We ran r²SCAN on an H atom (neighbours Ga at 1.80 Å (which has 4 O), Zn at 1.80 Å (4 O), Zn at 1.97 Å (4 O); nearest O at 2.39 and 2.40 Å) at interstitial H (charge -1; as H on metal; nearest metals Ga at 1.8 Å, Zn at 1.8 Å, Zn at 2.0 Å, Ga at 2.7 Å and In at 3.5 Å) in melt-quenched amorphous InGaZnO4 (quench rate 270 K/ps) (remark: such values missed their lab check, which had only other elements; a learned potential made the glass; usually not the lowest form at this charge) and found that its ²H C_Q is 0.046 MHz and its asymmetry parameter of the nuclear quadrupole interaction is 0.57.